Formula; System; Theory; Remark; Result
a-SiO2 with OH coverage of 4.1 nm⁻²; "C atom (in C4H11OSi; bonded to 3 H and C) of the adsorbed product of the step O-H* + SiMe3(OEt) → O-SiMe2(OEt)* + CH4, adsorption density 0.69 nm⁻²"; r²SCAN ΔSCF on r²SCAN+rVV10 geometries; "not checked against measurements; one small patch, and a learned potential made the glass; the surface is metastable, as it has a lower form; the product may have lower forms"; "core-level C 1s binding-energy shift (relative to C bonded to 3 H and C in gaseous SiMe3(OEt)) -0.08 eV; initial-state part of the C 1s shift (relative to C bonded to 3 H and C in gaseous SiMe3(OEt)) 0.66 eV; final-state (screening) part of the C 1s shift (relative to C bonded to 3 H and C in gaseous SiMe3(OEt)) -0.74 eV"
bare (110) face of RuAl; "C atom (in C8H12Pt; bonded to 2 H and Pt, and to Ru of the surface) of reacted Pt(MeCp)Me3 (split into C8H12Pt (on Al and Ru), CH3 (on Al and Ru) and H (on Ru)), adsorption density 1.00 nm⁻²"; r²SCAN ΔSCF on r²SCAN+rVV10 geometries; "not checked against measurements; other products may be lower"; "C 1s BE shift (adsorbate-free surface WF added, ref. C bonded to 3 H and Pt in MeCpPtMe3 gas) -1.14 eV; initial-state part of the C 1s shift (relative to C bonded to 3 H and Pt in gaseous Pt(MeCp)Me3, after adding the adsorbate-free surface's work function) 1.84 eV; final-state (screening) part of the C 1s shift (relative to C bonded to 3 H and Pt in gaseous Pt(MeCp)Me3, after adding the adsorbate-free surface's work function) -2.98 eV"
a-Si3N4 surface at coverages of 4.3 nm⁻² for NH2 and 4.3 nm⁻² for NH; "C atom (bonded to 3 H and Ga; one of 3 alike) of intact adsorbed GaMe3, adsorption density 0.86 nm⁻²"; PBEsol ΔSCF on r²SCAN+rVV10 geometries; "not checked against measurements; one small patch, and a learned potential made the glass; the surface is metastable, as it has a lower form"; chemical shift ΔE_b of the C 1s core level relative to C with 3 H and one Ga as bonded neighbours in an isolated Ga(CH3)3 molecule -2.32 eV
bare (100) face of TiN; "C atom (bonded to H and 2 C; one of 3 alike) of intact adsorbed benzaldehyde, adsorption density 0.86 nm⁻²"; RPBE ΔSCF on r²SCAN+rVV10 geometries; not checked against measurements; core-level C 1s binding-energy shift (relative to C bonded to H and 2 C in gaseous benzaldehyde, 1.39 and 1.39 Å from its heavy neighbours, after adding the adsorbate-free surface's work function) -3.40 eV
Ru(0001), with a quarter layer of O in hcp hollows (2×2); "C atom (bonded to 3 H and Si; one of 3 alike) of intact adsorbed SiMe3F, coverage 0.99 per nm²"; PBEsol ΔSCF on r²SCAN+rVV10 geometries; "not checked against measurements; the hole is probably overscreened in this small cell"; core-level C 1s binding-energy shift (relative to C bonded to 3 H and Si in gaseous SiMe3F, after adding the adsorbate-free surface's work function) -0.58 eV
bare Ir(111); "C atom (bonded to 2 H and 2 C; C-C 1.51 to 1.52 Å) of intact adsorbed BuSH, coverage 0.98 per nm²"; RPBE ΔSCF on r²SCAN+rVV10 geometries; not checked against measurements; core-level C 1s binding-energy shift (relative to C bonded to 2 H and 2 C in gaseous BuSH, 1.52 and 1.53 Å from its heavy neighbours, after adding the adsorbate-free surface's work function) -0.90 eV
bare, unpassivated amorphous InGaZnO4; "C atom (bonded to 3 H and N; one of 8 alike) of intact adsorbed Hf(NMe2)4, adsorption density 0.86 nm⁻²"; HSE06 ΔSCF on r²SCAN+rVV10 geometries; "not checked against measurements; one small patch, and a learned potential made the glass; partly dissociated, with a bond stretched by over 18%"; C 1s ΔBE (ref.: C bound to 3 H and 1 N in gaseous Hf[N(CH3)2]4) 0.55 eV
a-Al2O3 with OH coverage of 7.2 nm⁻²; C atom (bonded to 3 H and C) of intact adsorbed EtSH, adsorption density 0.90 nm⁻²; r²SCAN ΔSCF on r²SCAN+rVV10 geometries; "not checked against measurements; one small patch, and a learned potential made the glass; the surface is metastable, as it has a lower form"; "C 1s core-level shift (CLS) with respect to carbon bonded to 3 H and one C in the free ethanethiol molecule -0.65 eV; initial-state part of the C 1s shift (relative to C bonded to 3 H and C in gaseous EtSH) 0.29 eV; final-state (screening) part of the C 1s shift (relative to C bonded to 3 H and C in gaseous EtSH) -0.94 eV"
β-Ga2O3; carbon incorporated on the oxygen sublattice next to fluorine incorporated on the oxygen sublattice, charge -1, on the O site with 4 Ga at 1.87 to 2.07 Å and the O site with 3 Ga at 1.84 to 1.94 Å, atom: C with 4 Ga at 1.89 to 1.94 Å, part of the defect; r²SCAN ΔSCF; "such values missed their lab check; less sure, as charge may have moved towards the hole"; "ΔE_B(C 1s) relative to C_i (q = +4) -11.28 eV; final-state screening term in ΔE_B(C 1s) relative to C_i(q = +4) -1.23 eV"
clean m-ZrO2(-111); C atom (bonded to H, O and 2 C) of intact adsorbed iPrOH, adsorption density 0.75 nm⁻²; PBEsol ΔSCF on r²SCAN+rVV10 geometries; not checked against measurements; core-level C 1s binding-energy shift (relative to C bonded to H, O and 2 C in gaseous iPrOH) -0.52 eV
H–Si(100)(2×1) with one Si–H bond per dimer atom; "C atom (in C5H13O2Si; bonded to 2 H, C and Si) of the adsorbed product of the step Si-H* + Si(nPr)(OMe)3 → Si-Si(nPr)(OMe)2* + MeOH, adsorption density 0.85 nm⁻²"; HSE06 ΔSCF on r²SCAN+rVV10 geometries; "not checked against measurements; the product may have lower forms"; core-level C 1s binding-energy shift (relative to C bonded to 2 H, C and Si in gaseous Si(nPr)(OMe)3) -0.96 eV
Mo(110)-(2×1) with 0.5 ML of O in threefold hollow sites; "C atom (in C4H10AlO; bonded to H, O and 2 C) of reacted AlMe2(OiPr) (split into C4H10AlO (on Mo and O) and CH3 (on Mo)), adsorption density 0.89 nm⁻²"; r²SCAN ΔSCF on r²SCAN+rVV10 geometries; "not checked against measurements; other products may be lower"; "core-level C 1s binding-energy shift (relative to C bonded to H, O and 2 C in gaseous AlMe2(OiPr), after adding the adsorbate-free surface's work function) -0.35 eV; initial-state part of the C 1s shift (relative to C bonded to H, O and 2 C in gaseous AlMe2(OiPr), after adding the adsorbate-free surface's work function) 1.57 eV; final-state (screening) part of the C 1s shift (relative to C bonded to H, O and 2 C in gaseous AlMe2(OiPr), after adding the adsorbate-free surface's work function) -1.92 eV"
bare (10-10) face of GaN; "C atom (in C2H5S; bonded to 2 H, C and S) of reacted EtSH (split into C2H5S (on Ga) and H (on N)), adsorption density 1.01 nm⁻²"; PBEsol ΔSCF on r²SCAN+rVV10 geometries; "not checked against measurements; other products may be lower"; core-level C 1s binding-energy shift (relative to C bonded to 2 H, C and S in gaseous EtSH) -1.77 eV
pristine Cu(111); "C atom (bonded to 3 H and C; one of 4 alike) of intact adsorbed SiH3(NiPr2), adsorption density 1.14 nm⁻²"; PBEsol ΔSCF on r²SCAN+rVV10 geometries; "not checked against measurements; at best metastable, as a reacted form is lower; the hole is probably overscreened in this small cell"; C 1s core-level shift relative to C bonded to 3 H and one C in gas-phase SiH3(NiPr2) after adding the work function of the adsorbate-free surface -0.94 eV
bare CoSi2(111), ending in a Si-Co-Si trilayer; "C atom (in C4CoO4; bonded to O and Co; C-O 1.14 Å, C-Co 1.78 Å; one of 4 alike) of reacted Co2(CO)8 (split into 2 × C4CoO4 (on Co and Si)), coverage 0.91 per nm²"; PBEsol ΔSCF on r²SCAN+rVV10 geometries; "not checked against measurements; other products may be lower"; C 1s core-level shift relative to C bonded to O and 2 Co in gas-phase Co2(CO)8, with the work function of the adsorbate-free surface added -1.56 eV
hydroxylated monoclinic HfO2(-111), with 2.3 terminal OH and 2.3 bridging OH per nm²; "C atom (in C2F3O2; bonded to 2 O and C) of the adsorbed product of the step OH* + CF3COOH → O2CCF3* + H2O, coverage 0.76 per nm²"; r²SCAN ΔSCF on r²SCAN+rVV10 geometries; "not checked against measurements; the product may have lower forms; less sure, as electrons probably drifted into a level that the hole pulls down"; "C 1s binding energy shift relative to C bonded to 2 O and C in gas-phase CF3COOH -2.17 eV; C 1s final-state shift vs. C with 2 O and one C as nearest neighbors in CF3COOH vapor -2.03 eV"
bare (001) surface of C54-TiSi2; "C atom (bonded to 3 F and C; C-F 1.34 to 1.35 Å, C-C 1.52 Å) of intact adsorbed hexafluoroacetylacetone (enol), adsorption density 0.64 nm⁻²"; RPBE ΔSCF on r²SCAN+rVV10 geometries; "not checked against measurements; the thin slab distorts; the surface is metastable, as it has a lower form"; core-level C 1s binding-energy shift (relative to C bonded to 3 F and C in gaseous Hhfac, 1.32, 1.34, 1.35 and 1.54 Å from its heavy neighbours, after adding the adsorbate-free surface's work function) -2.59 eV
p(2×2) asymmetric-dimer reconstruction of clean Ge(100); "C atom (in C2H5Zn; bonded to 3 H and C) of reacted ZnEt2 (split into C2H5Zn (on Ge) and C2H5 (on Ge)), adsorption density 0.78 nm⁻²"; PBEsol ΔSCF on r²SCAN+rVV10 geometries; "not checked against measurements; other products may be lower"; core-level C 1s binding-energy shift (relative to C bonded to 3 H and C in gaseous ZnEt2) -1.33 eV
bare (10-10) face of AlN; C atom (bonded to 2 H, O and C) of intact adsorbed EtOH, adsorption density 1.08 nm⁻²; PBEsol ΔSCF on r²SCAN+rVV10 geometries; "not checked against measurements; at best metastable, as a reacted form is lower"; core-level C 1s binding-energy shift (relative to C bonded to 2 H, O and C in gaseous EtOH) -0.12 eV
4H-SiC; carbon antisite on the silicon site next to phosphorus incorporated on the silicon sublattice, 4H polytype, charge +1, on the Si site with 4 C at 1.88 to 1.89 Å, atom: C with 4 C at 1.66 to 1.72 Å, part of the defect; r²SCAN ΔSCF; such values missed their lab check; "C 1s XPS chemical shift vs. the mean of all carbon sites in the defect-free crystal 3.90 eV; initial-state contribution to the C 1s core-level shift relative to the average over C sites in the perfect crystal 4.11 eV; final-state term of the C 1s CLS (referenced to the mean of all C sites in the defect-free bulk) -0.21 eV"
bare NiSi (010) substrate (Pnma axes, b < a, c); "C atom (bonded to H and 2 C, and to Si of the surface; one of 3 alike) of intact adsorbed aniline, adsorption density 0.89 nm⁻²"; RPBE ΔSCF on r²SCAN+rVV10 geometries; "not checked against measurements; the thin slab distorts; the surface is metastable, as it has a lower form"; C 1s core-electron binding energy shift (ΔCEBE) relative to C attached to H and 2 C in an isolated aniline molecule (adjacent heavy atoms at 1.39 and 1.40 Å), after adding the adsorbate-free slab's work function -0.45 eV
clean cubic TaN(100) in a distorted geometry; "C atom (in C3H9Si; bonded to 3 H and Si; C-Si 1.89 Å; one of 2 alike) of reacted SiMe3(NHSiMe3) (split into C3H10NSi (on Ta) and C3H9Si (on Ta)), adsorption density 0.65 nm⁻²"; PBEsol ΔSCF on r²SCAN+rVV10 geometries; "not checked against measurements; the thin slab distorts; the surface is metastable, as it has a lower form; the slab is probably too thin, so it may be 0.4 eV off; other products may be lower"; core-level C 1s binding-energy shift (relative to C bonded to 3 H and Si in gaseous SiMe3(NHSiMe3), after adding the adsorbate-free surface's work function) -1.84 eV
N-incorporated SiO2 on the polar surfaces of 4H-SiC; "C atom (bonded to 1 C at 1.69 Å and 3 Si at 1.91 to 1.96 Å; bonded to the added C; 6.3 Å into the 4H-SiC from the interface at the Si face (0001) of 4H-SiC) at C on Si's site (charge 0; 5.8 Å into the 4H-SiC from the interface at the Si face (0001) of 4H-SiC) in a stack"; PBEsol ΔSCF on HSE06 geometries; "atoms' shifts narrowly missed their lab check; one small model of the interface"; "C 1s core-level shift relative to the mean binding energy inside defect-free 4H-SiC 0.62 eV; initial-state component of the C 1s binding-energy shift, referenced to the average peak position inside pristine 4H-SiC 0.80 eV; final-state contribution to the C 1s core-level shift relative to the mean line inside defect-free 4H-SiC -0.18 eV"